MgZnO2 (space group R3m), -1.2% uniaxial strain along [11-20] by GGA-PBE => energy relative to the unstrained cell 0.728 meV/atom, uniaxial stress, positive in tension -1.503 GPa
Hf2Ba2O5S (space group #139), -0.75% [110] uniaxial strain by SevenNet-0 (machine-learned potential) => energy relative to the unstrained cell 0.634 meV/atom, uniaxial stress, positive in tension -1.664 GPa
Al2YLaO6 (space group #121), +2.4% biaxial (001) strain at constant perpendicular cell length by GGA-PBEsol => energy relative to the unstrained cell 15.01 meV/atom, mean in-plane stress, positive in tension 9.421 GPa
Hf2PbBaO6 (space group #123), +2.25% [110]/[001] shear strain by PET-OMat-S+D3(BJ) (machine-learned potential) => energy relative to the unstrained cell 1.832 meV/atom, shear stress 1.807 GPa
Ni6GeSi5 (space group #25), -3.6% (001) biaxial strain by PET-OMat-S (machine-learned potential) => energy relative to the unstrained cell 29.18 meV/atom, mean in-plane stress, positive in tension -11.50 GPa
TiZrBa2O6 (space group #99), +2% biaxial (001) strain at constant perpendicular cell length by PET-OMAD-S (machine-learned potential) => energy relative to the unstrained cell 12.20 meV/atom, mean in-plane stress, positive in tension 6.783 GPa
Pb4SSe2Te (space group #160), +0.5% (0001) biaxial strain by PET-OMat-S (machine-learned potential) => energy relative to the unstrained cell 0.285 meV/atom, mean in-plane stress, positive in tension 0.287 GPa
PbHfS3 (space group Pnma), -1.5% uniaxial strain along [010] by SevenNet-l3i5 (machine-learned potential) => energy relative to the unstrained cell 1.322 meV/atom, uniaxial stress, positive in tension -1.143 GPa
β-germanium(IV) nitride, +1.5% [1-100] uniaxial strain by PET-MAD-S 1.6+D3(BJ) (machine-learned potential) => energy relative to the unstrained cell 1.694 meV/atom, uniaxial stress, positive in tension 3.205 GPa
ZnSnO3 (zinc metastannate) (space group #155), -2.4% (0001) biaxial strain by SevenNet-l3i5 (machine-learned potential) => energy relative to the unstrained cell 12.93 meV/atom, mean in-plane stress, positive in tension -7.447 GPa
Zn2GaAl3O8 (space group Cm), +1% uniaxial strain along [010] by GGA-PBEsol => energy relative to the unstrained cell 0.463 meV/atom, uniaxial stress, positive in tension 1.626 GPa
monoclinic tungsten(VI) oxide (space group #14), +2.4% (100) biaxial strain by MACE-MPA-0 (machine-learned potential) => energy relative to the unstrained cell 10.05 meV/atom, mean in-plane stress, positive in tension 5.251 GPa